Computed values

PBEsol with a finer k-mesh on r²SCAN+rVV10 geometries predicts that an orthorhombic (Pca2_1) Hf0.5Zr0.5O2(001) ferroelectric capacitor with Ti-terminated TiN(111) electrodes at zero bias (8 cation planes thick, ordered alloy, rock-salt TiN strained to fit the film, abrupt single-domain model, polarization counted from cubic fluorite, with 1/2 F added for each outermost cation at its top interface, at the top electrode) (remark: the same calculation in r2SCAN+rVV10 missed its lab check; sensitive to spin; includes any change in the interface's bonding) has an electron barrier change ΔΦn upon polarization switching (away from the electrode minus toward it) of -0.12 eV. LC-ωPBE-D3(BJ)/SMD//B3LYP-D4 predicts that the Ge(OSiH3)3-SiH3 + CH3C(O)OOH reaction in water (Ge–Si bond oxidation, cluster model of SiGe under native oxide) (3 additional explicit water molecules, 1 M etchant, stepwise oxidation, alternative to the lowest pathway found) (remark: this method missed its lab check; ωB97M-V's barriers for Ge and SiGe are far above those from measured etch rates) has a Δ‡G at 25 °C (greatest increase from the reactants or any preceding local minimum) of 74.8 kJ mol⁻¹. hybrid DFT (HSE06) predicts that a pair made of a missing C atom and vanadium incorporated on the Si sublattice in 4H-carborundum (4H polytype, charge 0, spin 1/2, on the hexagonal site of C and the hexagonal site of Si, about Cs symmetry, nucleus: Si with 4 C at 1.87 to 1.89 Å, 5.17 Å from the atom with the most spin, mean of 2 alike) (remark: the isotropic part lacks core polarization) has a ²⁹Si isotropic hyperfine coupling constant of 16.9 MHz and a silicon-29 dipolar hyperfine coupling constant (A∥ − A_iso)/2 of 1.40 MHz. DFT (r2SCAN) gives an O atom (bonded to 1 In and 3 Zn; 3.11 Å from the defect) at an O vacancy (charge +2; the missing O was bonded to 1 In and 3 Zn; nearest metals Zn at 2.0 Å, Zn at 2.2 Å, Zn at 2.5 Å, In at 2.6 Å and In at 3.3 Å) in a-InZnO (In:Zn = 1:5) (remark: such values missed their lab check; a learned potential made the glass) a ¹⁷O quadrupole coupling C_Q (eQV_zz/h) of -1.65 MHz and a quadrupolar asymmetry parameter ηQ of 0.59.